Ca4Au4BiSb3 (P-43m) by HSE -> heat of formation -0.85 eV per atom
Ni3Si (Pm-3m) by DFT-LDA -> heat of formation -0.55 eV per atom [observed: formation enthalpy = -149 kJ/mol (298 K)]
YRuZn (P-6m2, hexagonal) by vdW-DF2 -> heat of formation -0.45 eV per atom
Sc4AlGaN2 (P-6m2) by PET-OMat-S (machine-learned potential) -> heat of formation -1.19 eV per atom
NbCu2Pt (P4/mmm, tetragonal) by HSE (remark: doubtful: it includes the strain energy of another functional's geometry) -> heat of formation -0.01 eV per atom
AgPdIn2Bi2 (F222, orthorhombic) by r²SCAN -> heat of formation -0.08 eV per atom
Hf2VSe4Te2 (P3m1, trigonal) by HSE (remark: doubtful: it includes the strain energy of another functional's geometry) -> heat of formation -1.15 eV per atom
Rh2AgZn3 (Cmmm) by r²SCAN -> heat of formation -0.37 eV per atom
LiSi2Sb3 (Imm2, orthorhombic) by optB86b-vdW -> heat of formation 0.08 eV per atom
K2Au2Se3S (Amm2, orthorhombic) by r2SCAN+SOC (remark: doubtful: it includes the strain energy of another functional's geometry) -> heat of formation -0.72 eV per atom
NbMo2CN2 (Amm2, orthorhombic) by HSE (remark: doubtful: it includes the strain energy of another functional's geometry) -> heat of formation -0.64 eV per atom
Ge2STeSe2 (Cm) by DFT-LDA (remark: doubtful: it includes the strain energy of another functional's geometry) -> heat of formation -0.11 eV per atom
Hf2Ru (P-3m1, trigonal) by r²SCAN -> heat of formation -0.34 eV per atom
ZrTiAu8 (P4/m, tetragonal) by DFT-LDA (remark: doubtful: it includes the strain energy of another functional's geometry) -> heat of formation -0.41 eV per atom
HfPdIn (P63/mmc, hexagonal) by r²SCAN -> heat of formation -0.55 eV per atom
CdMg6S7 (R3m, rhombohedral) by r2SCAN+rVV10+SOC (remark: doubtful: it includes the strain energy of another functional's geometry) -> heat of formation -1.57 eV per atom